Computed values

| crystal | space group | case | functional | remark | result |
|---|---|---|---|---|---|
| Cr₃VO₆ | R32 | - | r²SCAN+DMFT at 600 K with no U on the anions | - | photon energy at α = 5 × 10⁴ cm⁻¹ for an insulator in DMFT 1.6 eV; DMFT solar absorptance of a 200 nm film 70 %; α(633 nm) from DMFT 10.1 per μm; 633 nm optical reflectivity within DMFT 23 % |
| Fe₂CoRh | P4/mmm | - | r²SCAN | - | largest atom-resolved magnetic moment 3.26 μ_B; magnetic polarization J 2.15 T; Fermi-level spin polarization magnitude 60 %; FM stabilisation energy against the most favourable competing order 58 meV per magnetic atom |
| ZnAl₃GeN₅ | Cm | - | r²SCAN | - | cell volume per atom 10.8 Å^3/atom |
| NiZr(BO₃)₂ | R3̄ | temperature: 300 | r²SCAN+U | - | four-phonon contribution to the total scattering rate of heat-carrying phonons at room temperature (BTE, r2SCAN+U) 3.7 %; phonon mean free path at 50% cumulative lattice thermal conductivity at room temperature (BTE, r2SCAN+U) 34.5 nm; increase in κ_L for isotopically pure versus natural material at room temperature in r2SCAN+U 3.0 % |
| pyrochlore Y₂Ti₂O₇ | Fd3̄m | - | HSEsol | - | net spin moment 0.00 μB per atom |
| Be₃SiAs₂Te₂ | I4̄2d | - | r²SCAN+rVV10 | - | elastic shear modulus 53 GPa; E-modulus 127 GPa |
| InSnAsSe | R3m | - | HSE | - | theoretical minimum direct band gap 1.13 eV; calculated density 5.09 g/cm3 |
| CaInO₂ | P4/mmm | - | r²SCAN | - | formation energy per atom -2.11 eV per atom |
| YSc2Zr2N5 | R3m | - | anisotropic Eliashberg theory in r²SCAN | - | superconducting transition temperature from anisotropic Eliashberg theory in r2SCAN, including any correction for spin-orbit coupling 1.3 K |
| Li₃SnGe₂ | I4₁/a | - | r²SCAN, from the optical spectrum | - | free-carrier plasma energy 1.57 eV |
| Ca6NiIn | P21/m | - | r²SCAN | - | formation energy per atom -0.15 eV per atom |
| Ba₃CaRu₂O₉ | P6₃/mmc | - | r²SCAN with the gap of HSE06, with independent particles | - | film extinction coefficient at 193 nm 0.46; film refractive index at 193 nm 2.48 |
| ZnNiO₃ | R3̄ | - | r²SCAN+U | - | K_0 201 GPa |
| CdInSbTe | R3m | - | r²SCAN | - | K_0 42 GPa |
| BaYb₃O₄ | R3̄m | - | HSE | - | theoretical band gap E_g 0.00 eV |
| ordered BeSn₀.₅Ge₀.₅P₂ | I4̄ | - | r²SCAN | - | cell volume per atom 18.7 Å^3/atom |
| Mg3CoO4 | R-3m | - | r²SCAN+U | - | formation energy per atom -2.59 eV per atom |
| Hg₂ZnTe₂Se | Imm2 | - | r²SCAN | - | net spin moment 0.00 μB per atom |
| Li3HfTa2Ir3Ga2Si | Imm2 | - | HSE | - | theoretical band gap E_g 1.70 eV |
| α-VO(SO4) | P4/n | - | r²SCAN+U | the magnetic order is undecided | largest atom-resolved magnetic moment 0.73 μ_B; magnetic polarization J 0.15 T; FM stabilisation energy against the most favourable competing order 0.2 meV per magnetic atom |
| HgZn₁₀Pb | I4₁/amd | - | r²SCAN | - | calculated density 8.92 g/cm3; atomization energy per atom 1.45 eV per atom; D(E_F) 0.203 per eV per atom |
| TiNb₂W₂C₅ | R3̄m | - | r²SCAN | - | formation energy per atom -0.46 eV per atom |
| CsRbInSb2 | Pnma | - | r²SCAN+rVV10 | - | net spin moment 0.00 μB per atom |
| Nd₃N₂S | P3̄m1 | - | r²SCAN | - | cell volume per atom 19.2 Å^3/atom |